When Ga5P2As2Sb (R3m) (-0.8% biaxial strain parallel to (10-10)) is calculated with DFT-PBE, the lattice parameter a is 4.071 Å, the c is 49.46 Å, the crystal density is 4.819 g cm⁻³, the average distance from each atom to its closest neighbor is 2.436 Å, the min. Sb–1NN distance is 2.568 Å and the d_max from Sb to its first coordination shell is 2.667 Å.